Calculated properties

Ti5Os4 in P-3m1 / DFT (r2SCAN) / V/N 14.8 Å3/atom
CsIr2As2 in I4/mmm / DFT (r2SCAN) / E_f -0.57 eV atom⁻¹
hexagonal Ir2(SeO3)3 in P6_3/m, #176 / hybrid DFT (HSE06) / calculated VBM–CBM gap 3.18 eV
rhombohedral BiAlO3 in R3c, #161 / DD-r2SCANH with spin-orbit coupling / calculated VBM–CBM gap 4.27 eV
hexagonal Ni2Zn3Sn2 in P6_3/mmc, #194 / DFT (r2SCAN) / bulk modulus 97 GPa
orthorhombic Er3Zn4Si4 in Fmm2, #42 / DFT (r2SCAN) (remark: 4f levels left out) / calculated VBM–CBM gap 0.00 eV
triclinic CsSn15Te15I in P1, #1 / r2SCAN+rVV10 / shear modulus G 17 GPa / E-modulus 44 GPa
triclinic Sr5GdYAl(BNO2)(BO3)5 in P1, #1 / DFT (r2SCAN) (remark: the magnetic order is undecided) / net spin moment 0.22 μB per atom
trigonal Be4WN4 in P3m1, #156 / hybrid DFT (HSE06) / calculated direct gap E_g^dir 1.27 eV / calculated band-gap energy (incl. SOC) 1.14 eV
rhombohedral TiSnO3 in R3m, #160 / DFT (r2SCAN) / E_f -2.44 eV atom⁻¹
Cs2NaBiBr6 in Fm-3m, (210) surface / r2SCAN+rVV10 (remark: perhaps lowered by a distortion) / surface formation energy 0.27 J/m2
monoclinic LiVF6 in P2_1, #4 / r2SCAN+U+rVV10 / mass density 2.91 g/cm3 / signed distance to the hull of all other phases (positive above) 60 meV atom⁻¹
rhombohedral Co4AlGe3 in R3, #146 / DFT (r2SCAN) / bulk modulus 177 GPa
Sr2ZrTaO6 in P21/c / DFT (r2SCAN) / mass density 6.69 g/cm3 / signed distance to the hull of all other phases (positive above) 44 meV atom⁻¹ / cohesive energy 6.78 eV atom⁻¹ / electronic DOS g(E_F) 0.22 per eV per atom
Os3As2S4 in P21 / DFT (r2SCAN) / minimum site-exchange energy of two unlike atoms 5.16 eV
orthorhombic LiY7Si8 in Pmmn, #59 / DFT (r2SCAN) / shear modulus G 59 GPa / E-modulus 143 GPa
orthorhombic Zr3Ni2Si3(0 1 0) slab in Cmcm, #63, NM calculation / DFT (r2SCAN) / surface formation energy 1.89 J/m2
monoclinic AlIrV2O8 in C2/m, #12 / r2SCAN+U / calculated VBM–CBM gap 1.46 eV
MnSn3O8 in Cmmm / r2SCAN+rVV10 (remark: the crystal is unstable) / O2 release energy 2.29 eV per molecule
orthorhombic Cs3NaAu in Cmcm, #63 / r2SCAN+rVV10 / V/N 65.2 Å3/atom
tetragonal MgCo4Si2 in P4_2/mnm, #136, double counting: fixed, kelvin: 600 / r2SCAN+DMFT at 600 K with a fixed double counting, paramagnetic / calculated paramagnetic-phase band gap from dynamical mean-field theory 0.0 eV
tetragonal lutetium niobate in I4_1/amd, #141 / DFT (r2SCAN) / mass density 6.55 g/cm3 / signed distance to the hull of all other phases (positive above) 135 meV atom⁻¹ / cohesive energy 6.98 eV atom⁻¹
rhombohedral Tm6Ta5C11 in R-3m, #166 / DFT (r2SCAN) (remark: 4f moments left out) / net spin moment 0.00 μB per atom
hexagonal KCo2Al9 in P6/mmm, #191 / DFT (r2SCAN) / net spin moment 0.00 μB per atom